α-cristobalite SiO2(101) with 4.9 F per nm², etch step (*O)SiF3 + CHF3(g) → *OCHF2 + SiF4(g) (CHF3 breaking the last Si-O back bond; once the site has reacted with 2 HF), 1.63 nm² cell / r²SCAN+rVV10 / Si-F distance at the transition state (a bond that the reaction forms) 1.61 Å / O-C distance at the transition state (a bond that the reaction forms) 2.53 Å / scissile F–C bond length in the transition structure 2.55 Å / scissile Si–O bond length in the transition structure 1.85 Å
fluorine-terminated silicon (110) with one Si-F bond per top-layer atom, etch step (*Si)(*SiF)2SiF + HF(g) → (*SiF)2SiF2 + *SiH (HF breaking the Si-Si back bond), 1.25 nm² slab model / r²SCAN+rVV10 / Si-F distance at the transition state (a bond that the reaction forms) 1.87 Å / Si-H distance at the transition state (a bond that the reaction forms) 2.32 Å / scissile F–H bond length in the transition structure 0.98 Å / TS bond distance of the Si–Si bond cleaved in the reaction 3.10 Å / lower-bound value of the transition structure's imaginary frequency 292 cm⁻¹